Simulation summary

We ran DFT-HSE06 on TlScGeSe3 (P21/m) and found that its theoretical band gap is 1.36 eV.
When CeFe2Br8 (C2/m) is calculated with r2SCAN+U+rVV10, the volume is 31.9 Å3/atom.
When La₂Co₃Sn₅ (Ibam) is calculated with DFT-r2SCAN, the n(Sn 5s) per atom summed over filled states is 1.4, the centroid of the occupied Sn 5s PDOS (E_F = 0) is -7.58 eV, the n(Sn 5p) per atom summed over filled states is 2.8 and the centroid of the occupied Sn 5p PDOS (E_F = 0) is -2.94 eV.
When Cr₂Te₂Se (R3̄m) is calculated with r2SCAN+rVV10, the n(Cr 3d) per atom summed over filled states is 4.8, the DOS-weighted average of E − E_VBM over occupied Cr 3d states is -2.43 eV, the n(Te 5s) per atom summed over filled states is 1.8, the DOS-weighted average of E − E_VBM over occupied Te 5s states is -11.18 eV, the n(Te 5p) per atom summed over filled states is 4.3 and the DOS-weighted average of E − E_VBM over occupied Te 5p states is -2.70 eV.